According to r2SCAN+rVV10, CdCl2 (R-3m) has a hole self-trapping energy of 0.46 eV, a depth of the self-trapped hole's level of 1.97 eV and a hole hopping barrier of 0.15 eV. At the DFT (r2SCAN) level, CaCu5-type YCu5 shows a magnetic moment of 0.00 μB per atom.